rutile SnO2 (P42/mnm), Cr on Sn's site, charge +2, spin 1, about C2v symmetry by DD-PBE0 on HSE06 geometries -> integrated spin density summed over all Cr sites 1.18 electrons, integrated spin density summed over all O sites 0.80 electrons, integrated spin density summed over all Sn sites 0.02 electrons